Simulation summary

Crystal  Symmetry  Method  Remark  Formation energy [eV per atom]
In2Au4La  I4/mmm  HSE06  doubtful: it includes the strain energy of another functional's geometry  -0.6
ZrTiSi  Ima2  HSE06  doubtful: it includes the strain energy of another functional's geometry  -0.8
BeSiB  F-43m  RPA@r2SCAN  -  0.4
Ta2MoWS8  P1  optB86b-vdW  doubtful: it includes the strain energy of another functional's geometry  -1.1
RhMgNaH6  F-43m  AM05  -  -0.3
Ba4BiAsO8  Cmmm  PBEsol  -  -2.2
ordered AlSi0.25Ge0.75P  Cm  PBEsol  -  -0.3
ordered KCaI2.5Br0.5  P1  HSE06  -  -1.9
TiHfBS  R3m  MACE-MPA-0 (machine-learned potential)  -  -1.1
YCdRbCl6  P312  r2SCAN  -  -2.2
Ta4Ni3  P6/mmm  PBEsol  -  -0.2
ordered Sr0.25Ba0.75S  R-3m  r2SCAN  -  -2.4